formula  symmetry  system  theory  remark  result
Na2Sb2Se3S  Pm  -  TASK  -  median energy of optical transitions 4.325 eV
Ti5MoSe8  P1  far pair  hybrid DFT (HSE06)  -  electronic density of states near the Fermi level (within about 0.4 eV) 0.383 states/eV per atom
NbCoAl  Pnma  -  DFT (PBEsol)  -  electronic density of states near the Fermi level (within about 0.4 eV) 0.758 states/eV per atom
Ru2B3  P63/mmc  Se at the B position (6-fold site), 1/24 substitution  r2SCAN+SOC  doubtful: it includes the strain energy of another functional's geometry  substitution energy E_sub 4.24 eV
RuPdAs(110) surface  F-43m  slab thickness = 6.1 Å  HSEsol+SOC  -  vacuum work function 5.00 eV
YCu2Si2  Fmmm  -  hybrid DFT (HSE06)  -  theoretical E_gap 0.00 eV
Ni3Fe  R-3m  (11-20) surface, 6.2 Å film  DFT (r2SCAN)  -  total magnetic moment per atom 1.34 Bohr magnetons per atom
RhCo2NiAl4  R-3m  -  DFT (PBEsol)  -  bulk modulus B_0 188 GPa
Cu7Al  Fm-3m  Pb at the Al position, 1/4 substitution  BEEF-vdW  -  electronic density of states near the Fermi level (within about 0.4 eV) 0.285 states/eV per atom
MgPb2Sn2Se5  Imm2  neutral Se-on-Pb antisite (site 2 of 2), 30-atom cell, from the pure elements  r2SCAN+rVV10  -  formation energy 2.14 eV
TaRu5  C2/c  neutral Ru-on-Ta antisite, 36-atom cell, Ru-rich  WC  doubtful: it includes the strain energy of another functional's geometry  formation energy 0.45 eV
BaMgSeSO8  R3  -  DFT-LDA  -  m_e* 0.70 mₑ